With HSEsol, we obtain for neutral H_i in Zn5S4Te (No. 82) (simulation box of 30 atoms) a calculated HOMO-LUMO gap of 1.277 eV, a total spin moment per cell of 1 μ_B and a largest local magnetic moment (spin contribution) of 0.406 μ_B.
With hybrid DFT (HSE06), we obtain for neutral V_Mn in calcium manganese nickel oxide Ca3MnNiO6 (No. 167) (simulation box of 44 atoms) (remark: not the ground state) a calculated HOMO-LUMO gap of 0.110 eV, a total spin moment per cell of 21 μ_B and a largest local magnetic moment (spin contribution) of 2.701 μ_B.
With M06-SX, we obtain for Sr_Na in sodium lithium chromium oxide NaLi2CrO4 (No. 121) (1 out of 4) a calculated HOMO-LUMO gap of 0.000 eV, a total spin moment per cell of 5 μ_B and a largest local magnetic moment (spin contribution) of 1.561 μ_B.
Calculations on the cobalt aluminum sulfide CoAl2S4 (No. 141) with DFT (PBEsol) (remark: not the ground state) yield a calculated HOMO-LUMO gap of 0.000 eV.
With DFT (LDA), we obtain for P_S (site 3 of 3) in Pb4S3Se (No. 65) (1 out of 12) a calculated HOMO-LUMO gap of 0.000 eV.
Calculations on the titanium aluminum nitride Ti4AlN3 (No. 194) with SOGGA yield a calculated HOMO-LUMO gap of 0.000 eV.
Calculations on a neutral K vacancy in K2SrZn2S4 (C2/m) (27-atom cell) with hybrid DFT (HSE06) yield a calculated HOMO-LUMO gap of 0.000 eV.
Calculations on Se substituting for C in Nb3Al2C (P4132) (1 in 4) with DFT (PBEsol) yield a calculated HOMO-LUMO gap of 0.000 eV.
With SCAN+rVV10, we obtain for Hg_Ga (site 3 of 3) in gallium aluminum arsenide Ga6AlAs7 (No. 119) (doped with 16.7% mercury) a calculated HOMO-LUMO gap of 0.000 eV.
Calculations on neutral H_i in lithium neptunium oxide Li4NpO5 (No. 87) (simulation box of 30 atoms) with hybrid DFT (HSE06) yield a calculated HOMO-LUMO gap of 2.192 eV, a total spin moment per cell of 4 μ_B and a largest local magnetic moment (spin contribution) of 2.140 μ_B.
With hybrid DFT (HSE06), we obtain for Cl substituting for Se in Hg4SeTe3 (Pmn21) (1 in 4) a calculated HOMO-LUMO gap of 0.000 eV.
With DFT (PBEsol), we obtain for Pb_Au in AcAuAsH (No. 156) (1 out of 8) a calculated HOMO-LUMO gap of 0.000 eV.
Calculations on Bi_Ge in CaTiGeO5 (No. 15) (1 out of 4) with PBE0 yield a calculated HOMO-LUMO gap of 2.151 eV, a total spin moment per cell of 1 μ_B and a largest local magnetic moment (spin contribution) of 0.311 μ_B.
With rVV10, we obtain for Ir_In (site 2 of 2) in epsilon-indium monoselenide (1 out of 16) a calculated HOMO-LUMO gap of 0.000 eV.
With DFT (PBEsol), we obtain for Cl_O in spinel GeCu2O4 (1 out of 16) (remark: doubtful: it relaxed to a cell whose proportions differ from the given one's by over 8%) a calculated HOMO-LUMO gap of 0.000 eV.
With DFT (LDA), we obtain for W_Sn in rocksalt tin(II) telluride (No. 225) (1 out of 16) (remark: doubtful: the moment doesn't fit the electron count, so bands are partly filled on this k-mesh) a calculated HOMO-LUMO gap of 0.000 eV.
Calculations on a neutral Sr interstitial in Ba4SrAu2O8 (I4/mmm) (30-atom cell) with r2SCAN0 yield a calculated HOMO-LUMO gap of 1.925 eV, a total spin moment per cell of 2 μ_B and a largest local magnetic moment (spin contribution) of 0.494 μ_B.
With mBEEF, we obtain for I_Te (site 3 of 4) in Hg2Zn3SeTe4 (No. 8) (1 out of 12) a calculated HOMO-LUMO gap of 0.000 eV.
Calculations on a neutral In vacancy (next to 2 As, 1 P and 1 Sb) in In8PAs6Sb (Pmm2) (32-atom cell) with BLYP yield a calculated HOMO-LUMO gap of 0.000 eV.
With hybrid DFT (HSE06), we obtain for Ti_In in CuAu-ordered copper indium sulfide (1 out of 8) a calculated HOMO-LUMO gap of 1.352 eV, a total spin moment per cell of 1 μ_B and a largest local magnetic moment (spin contribution) of 0.828 μ_B.
Calculations on Na substituting for Ba in BaCoSO (P21/m) (1 in 8) with DFT (r2SCAN) yield a calculated HOMO-LUMO gap of 0.152 eV.
Calculations on a neutral V-on-Si antisite in Sr3VSi2O8 (P-3m1) (42-atom cell) with DFT (PBEsol) yield a calculated HOMO-LUMO gap of 0.000 eV.
Calculations on neutral V_Ge (site 2 of 2) in SnGe2Si7 (No. 1) (simulation box of 30 atoms) with GFN1-xTB (tight binding) yield a calculated HOMO-LUMO gap of 0.000 eV.
With DFT (r2SCAN), we obtain for Ge_Al in silver gold aluminum oxide AgAuAl2O4 (No. 187) (1 out of 8) a calculated HOMO-LUMO gap of 0.000 eV.